Crystal & Space group & Theory & Formation energy referenced to the P4mm phases of RbNaMg2As2 and RbNaZn2As2 [meV atom⁻¹] \\
\hline
Rb2Na2Mg3ZnAs4 & Fmm2 & r²SCAN & -0.635 \\